- low-density amorphous structure of InGaZnO4 at 5.53 grams per cubic centimetre, O atom (bonded to 1 In and 2 Zn; 3.29 Å from the defect) at an O vacancy (charge 0; the missing O was bonded to 2 Ga and 2 Zn; nearest metals Ga at 1.2 Å, Zn at 1.8 Å, Zn at 1.9 Å, Ga at 2.6 Å and Ga at 2.9 Å): LAK on r2SCAN geometries (remark: such values missed their lab check; a learned potential made the glass) ¹⁷O quadrupole coupling C_Q (eQV_zz/h) 4.42 MHz
- amorphous In-Ga-Zn oxide (In:Ga:Zn = 2:1:1), O atom (bonded to 1 In, 1 Ga and 1 Zn at 1.82 to 2.09 Å), defect-free, quenched sample 1: HSE06 on r2SCAN geometries (remark: such values missed their lab check; a learned potential made the glass) ¹⁷O quadrupole coupling C_Q (eQV_zz/h) 5.79 MHz